compound, system, theory, remark, ⁶⁷Zn C_Q [MHz]
amorphous In-Zn oxide (In:Zn = 2:1), "Zn atom (bonded to 4 O; 3.73 Å from the defect) at an O vacancy (charge +2; the missing O was bonded to 2 In and 1 Zn; nearest metals In at 2.1 Å, Zn at 2.4 Å, In at 3.0 Å, Zn at 3.0 Å and In at 3.2 Å)", LAK on r2SCAN geometries, such values missed their lab check; a learned potential made the glass; includes a lasting rearrangement of the glass, 29.5